| Compound | Case | Theory | Remark | Result |
|---|---|---|---|---|
| amorphous In-Ga oxide (In:Ga = 1:5) | O atom (bonded to 3 Ga; 2.82 Å from the defect) at interstitial H (charge -1; as a hydroxyl; nearest metals Ga at 2.5 Å, Ga at 2.5 Å, Ga at 2.6 Å, Ga at 2.6 Å and Ga at 2.9 Å) | DFT (r2SCAN) | such values missed their lab check; a learned potential made the glass; metals trap two of the electrons, and in HSE06 such forms are almost never as stable as charge +1; includes a lasting rearrangement of the glass | ¹⁷O quadrupolar coupling constant C_Q 5.61 MHz; η$_{Q}$ 0.47 |
| indium gallium oxide (amorphous, 1 In per 1 Ga) | O atom (bonded to 3 In and 1 Ga; 2.69 Å from the defect) at an O vacancy holding two H (charge +2; as one H on metal and a hydroxyl; the missing O was bonded to 2 In and 1 Ga; nearest metals Ga at 1.8 Å, In at 2.3 Å, In at 2.9 Å, In at 3.7 Å and Ga at 3.7 Å) | HSE06 on r2SCAN geometries | such values missed their lab check; a learned potential made the glass | ¹⁷O quadrupolar coupling constant C_Q 2.79 MHz |